DFT results

Ag on Si's site in 4H-SiC [P63mc] (4H polytype, charge +1, spin 1, on the hexagonal site of Si, about C1 symmetry, nucleus: Si with 4 C at 1.85 to 1.88 Å, 1.85 Å from the atom with the most spin) was studied in DD-PBE0 on HSE06 geometries (remark: the isotropic part lacks core polarization), where its ²⁹Si a_iso equals 9.29 MHz and its ²⁹Si dipolar hyperfine coupling T (A∥ = a_iso + 2T) equals 0.15 MHz.